Simulation summary

According to PBEsol, phosphorus at the Σ7 (321)[-111] symmetric tilt grain boundary in fcc rhodium (A = 0.81 nm² per solute) (remark: the same calculation in r2SCAN missed its lab check) has a segregation energy from a substitutional site in bulk Rh (negative if bound) (most stable site) of -1.66 eV.